Compound	Space group	Case	experiment	Theory	Remark	Result
3R-TaS2	R3m	sheet, 4 layers	-	PBE+D3(BJ)	-	energy of cleavage 0.6 J/m^2
ordered InSe0.5S0.5	-	2D form	-	PBE+D3	doubtful	VBM depth below vacuum 6.2 eV
BiSrSbO6	P312	-	-	DFT (PBEsol)	-	bulk elastic modulus 87 GPa
Pt6Li3Pd	Pm	-	-	DFT (PBEsol)	-	average distance from Pd to its 12 nearest neighbors 2.712 Å; average distance from Li to its 12 nearest neighbors 2.686 Å
In3GaGeTe5	C2	P substituting for Te (site 5 of 5), 1 in 15	-	r2SCAN meta-GGA	-	density of electronic states g(E) within roughly 0.4 eV on either side of the Fermi level 0.365 states/eV per atom
Au	-	(111) facet, t_film = 14.1 Å	work function 5.3 eV (single crystal, (111) face)	DFT (PBE)	-	electron work function 5.1 eV
CaNa4CS	P-6m2	neutral C vacancy, 28-site supercell	-	DFT (PBEsol)	-	mean outward relaxation of the nearest neighbours around the defect 0.163 Å; maximum change in position of a host atom 0.163 Å
ordered CdSe0.5S0.5	P-4m2	-	-	DFT (PBE)	-	Debye temperature ΘD from the average sound velocity 199.5 K
HfNbC2	P-6m2	(11-20) surface, 4.8 Å film	-	DFT (PBE)	-	electron work function 3.7 eV
ordered PdTe0.75S1.25	R3	-	-	DFT (PBE)	-	crystallographic density Dx 6.540 g/cm^3; mean NN distance 2.412 Å; lattice constant a 8.902 Å; length of lattice vector c 10.75 Å; average distance from Te to its 4 nearest neighbors 2.639 Å; average distance from S to its 4 nearest neighbors 2.526 Å
SnO2	P-3m1	-	SnO2 (P42/mnm): formation enthalpy -577.6 kJ/mol (298 K)	r2SCAN+D3(BJ)	doubtful: it includes the strain energy of another functional's geometry	formation energy per atom -1.7 eV per atom
Al3In3AsP5	Cm	-	-	PBEsol+D3(BJ)	-	electron effective mass m* 0.15 m_e
CuBS2	I-42d	Si substituting for B, 1 in 8	-	SevenNet-l3i5 (machine-learned potential)	-	substitution energy -0.3 eV
Fe3Mn2	C2/m	(001) facet, t_film = 13.3 Å	-	DFT (PBEsol)	-	specific surface energy 3.1 J/m^2
ScAl3N4	Cm	(010) surface, 4.8 Å film	-	DFT (PBEsol)	-	specific surface energy 2.0 J/m^2
tetrataenite (FeNi)	-	(110) facet, t_film = 10.5 Å	-	DFT (PBEsol)	-	magnetic moment per atom 1.7 Bohr magnetons per atom